Crystal  Space group  System  Method  Remark  Result
HfZr3VN5  I4mm  (110) surface, 9.0 Å film  GGA-PBEsol  not the ground state  work function 2.37 eV
ScSeS  P-1  neutral Sc vacancy, 36-atom cell  r²SCAN+D3(BJ)  -  calculated widest gap near the Fermi level 1.182 eV; calculated gap between filled and empty levels 0.000 eV
Ta4Mo3  #166  neutral Mo antisite on the Ta site (Mo(Ta)) (site 2 of 2), 28-atom cell  r²SCAN  -  largest shift of a host atom 0.033 Å
Ta5Te2  -  two-dimensional crystal  DFT-LDA  -  density of states within about 0.4 eV of the Fermi level 0.739 states/eV per atom
TaNbWAl9  #42  Cd on the Al site (Cd(Al)) (next to 8 Al, 2 Nb, 1 Ta and 1 W), 1 in 27  optB88-vdW  doubtful: it includes the strain energy of another functional's geometry  substitution energy 0.89 eV
Mg4NiAu2  #166  (10-10) slab, 5.2 Å film  r²SCAN+rVV10  -  surface energy 1.31 J/m2
chalcopyrite silver aluminium telluride  -  Lu on the Ag site (Lu(Ag)), 1 in 10  PBEsol+D3  doubtful: it includes the strain energy of another functional's geometry  substitution energy 0.67 eV
Mg2Ge2PAs3  C2  Sn substituting for Ge, 1 in 8  HSE  -  calculated widest gap near the Fermi level 1.736 eV; calculated gap between filled and empty levels 1.736 eV
Sr3Ni3Ga4  #160  -  PET-OMat-S (machine-learned potential)  -  bulk modulus 56 GPa
Y4RuCu2Zn  R-3m  Cd substituting for Cu, 1 in 8  r²SCAN  -  lattice constant a 4.938 Å; lattice constant c 24.11 Å; mean distance from the doped site to its 14 nearest neighbours 3.257 Å; change in volume per atom 1.425 %
Sc8AlIn3Se4  #166  -  r²SCAN  doubtful: the cell and its end members may not have kept one structure  energy of mixing from Sc2InSe and Sc2AlSe in the R-3m structure 5.260 meV/atom
CsLiTlBi  #160  (11-20) slab, 4.9 Å film  BEEF-vdW  -  ionization energy 3.56 eV
LaPtGe2  #63  (001) slab, 6.6 Å film  PET-OMAD-S (machine-learned potential)  -  surface energy 0.94 J/m2
PdNiSb  #216  (110) slab, 10.4 Å film  r²SCAN  -  density of states within about 0.2 eV of the Fermi level 0.699 states/eV per atom
MoVS3Se  -  I substituting for S (site 2 of 3) in a sheet, 16.7% I  HSE  doubtful  work function 6.03 eV
Mo4Rh5Zn  #123  (110) slab, 5.8 Å film  HSEsol  -  density of states within about 0.2 eV of the Fermi level 0.721 states/eV per atom
Pd5Au  #65  (100) slab, 7.8 Å film  SG4  -  work function 5.10 eV
Mg3Nb6O11  P-3m1  Lu substituting for Mg (6-fold site), 1 in 6  r²SCAN+D3(BJ)-ATM  -  substitution energy -0.47 eV
Sr3RhN3  P63/m  Co substituting for Rh, 1 in 4  HSE  doubtful: the cell isn't fully relaxed  substitution energy -0.73 eV
Al7P2AsSb4  #160  Sn on the Al site (Sn(Al)) (site 3 of 7), 1 in 28  r²SCAN  doubtful  calculated widest gap near the Fermi level 0.603 eV
Sc6IrAs2  #189  (10-10) slab, 6.3 Å film  r²SCAN  -  surface energy 0.98 J/m2
In7GaSb8  Pmm2  neutral H interstitial, 32-atom cell  GGA-PBEsol  -  calculated gap between filled and empty levels 0.000 eV
FePd3  #166  (11-20) slab, 8.2 Å film  r²SCAN  -  work function 4.52 eV
enargite-type copper(I) tetrathiophosphate  -  Sb on the S site (Sb(S)) (site 2 of 3), 3.12% Sb  GW (G0W0 from r²SCAN)  -  calculated widest gap near the Fermi level 0.688 eV